First-principles data

Formula, Symmetry, System, Method, Remark, Result
zinc-blende InP, F-43m, "P-site vacancy, total spin moment of 0 μB in the +1 charge state and 1 μB in the 0 charge state", HSE06, one charge is never the lowest (negative U), configuration-coordinate difference ΔQ between the q = +1 and q = 0 equilibrium geometries 6.76 amu^½ Å; peak atomic displacement for the +1/0 charge-state pair 0.57 Å
"fluorinated α-Al2O3(0001), with 15.3 bridging F per nm²", -, "etch step *AlF3 + HCl(g) → *AlF3-Cl + H (on 1 O) (HCl splitting its H-Cl bond), 1.37 nm² supercell", rev-vdW-DF2//r²SCAN+rVV10, not checked against measurements, adsorption energy of the unreacted molecule (negative = exothermic) -0.13 eV
low-density a-InGaZnO4 (ρ = 5.53 g/cm³), -, "In atom (neighbours O at 2.15, 2.15, 2.18, 2.22, 2.30 and 2.45 Å; H at 2.15 Å; nearest metal Zn at 2.93 Å; 2.15 Å from the defect) at interstitial H (charge 0; as H on metal; nearest metals Zn at 1.8 Å, In at 2.2 Å, In at 3.0 Å, Zn at 3.1 Å and Zn at 3.3 Å)", HSE06 on r²SCAN geometries, a learned potential made the glass; the structure isn't a minimum in HSE06; this method's Ga and In couplings were 30 to 70% too small in two measured radicals; the isotropic part lacks core polarization; this form is never the stable one in HSE06, Fermi contact term for ¹¹⁵In -174 MHz; ¹¹⁵In hyperfine interaction along the principal axis of weakest coupling -157 MHz; ¹¹⁵In HFCC (intermediate-magnitude principal component) -181 MHz; principal ¹¹⁵In hyperfine coupling constant of greatest magnitude -185 MHz
Al(N(CH3)2)Cl(ads) on NiAl(110) (Al/Ni-terminated), -, -, rev-vdW-DF2, -, "shortest Al-Ni distance (adsorbate Al, surface Ni) 2.43 Å; shortest adsorbate-surface Al-Al bond length 2.72 Å; shortest N-Al distance (adsorbate N, surface Al) 2.06 Å; r(Al–N) within the adsorbate 1.93 Å; r(C–N) within the adsorbate 1.48 Å; r(Al–Cl) within the adsorbate 2.14 Å"
NF3 adsorbed on germanium (100)-(2×1) terminated with one Cl per dimer atom, -, "intact molecule, surface coverage 0.78 nm^-2", r²SCAN+rVV10, "at best metastable, as a reacted form is lower in r2SCAN+rVV10", "distortion energy of the surface on adsorption 0.00 eV; adsorbate contribution to the deformation energy 0.00 eV; interaction energy (E_int) of the distorted fragments, adsorbate and surface -0.17 eV; E_c^nl contribution to E_ads -0.11 eV; ΔE_ZPE on adsorption 0.01 eV; highest adsorbate harmonic frequency 1041 cm^-1"
[Au(C6H5N3)(H2O)]⁺ in aqueous solution, -, "linear, singlet, ligand bound by 1 ring N, protonated at ring N; ligand, in any protonation state: benzotriazole", B3LYP-D4/C-PCM with no outer waters, -, Au–N(ring) bond length 2.009 Å; Au–O(H2O) bond length 2.084 Å
monoclinic Ga2O3, -, "B-on-Ga substitution, neutral, B off-center at the tetrahedral Ga site, defect concentration 1 × 10²⁰ cm⁻³, directionally averaged", r²SCAN + T-matrix and Boltzmann transport, "this method missed its lab check; probably a little high, from the phonon mesh", lattice thermal conductivity reduction at room temperature 14 %; increase in inverse thermal conductivity at room temperature 8.7 m K/kW
orthorhombic TiSi2 (titanium silicide), Cmcm, "H at a vacancy trap on the Si sublattice, energetically preferred site on the Si sublattice", r²SCAN+rVV10 on rescaled r²SCAN geometries, not checked against measurements, common logarithm of the vacancy content per matrix atom that puts half of the H in H–vacancy complexes at 100 °C -15.3; common logarithm of the vacancy content per matrix atom that puts half of the H in H–vacancy complexes at 400 °C -8.7; common logarithm of the vacancy content per matrix atom that puts half of the H in H–vacancy complexes at 800 °C -5.6
isolated system of one neutral nitrogen atom and one neutral arsenic atom, -, "lowest state found, impact parameter b = 0, vs. E_cm", scalar-relativistic LDA, not checked against measurements, turning-point distance for a collision energy of 1000 eV 0.3876 Å; turning-point distance for a collision energy of 3000 eV 0.2429 Å
the gas-phase dissociative electron attachment e⁻ + TiCl(NH2)3 → Ti(NH2)3 + Cl⁻, -, -, CCSD(T)//ωB97X-D3(BJ), not checked against measurements; some of this molecule's thresholds have a large triples correction, reaction threshold energy from thermochemistry at 0 K 1.11 eV
amorphous In-Ga-Zn oxide (In:Ga:Zn = 10:1:1), -, "Ga atom (bonded to 6 O; 3.51 Å from the defect) at interstitial H (charge -1; as H on metal; nearest metals In at 1.8 Å, In at 2.7 Å, In at 2.7 Å, In at 3.1 Å and In at 3.1 Å)", r2SCAN, such values missed their lab check; a learned potential made the glass; usually not the lowest form at this charge, ⁷¹Ga QCC (C_Q) 22.9 MHz; electric field gradient asymmetry parameter 0.38
"aqueous cleavage of the In-O bond of In(OH)2(H2O)-OZn(OH)(H2O)2 (a cluster model of an oxide of In, Ga, Zn or Sn, such as IGZO or ITO) by HF2⁻", -, "with 3 extra explicit water molecules and 1 M etchant, route where the new group first attaches to the metal", ωB97M-V/C-PCM//B3LYP-D4, "this method missed its lab check; the change with temperature is unreliable; the metal has fewer neighbors than in many solids, so may react far more easily than its film; the metal may hold too few waters; ωB97M-V's barriers on metals are below measured ones; forms with a further bridge, which can be much lower, were left out", log10 of the reaction rate per bond in 1/s from the Eyring equation at 80 °C with 1 M etchant 7.4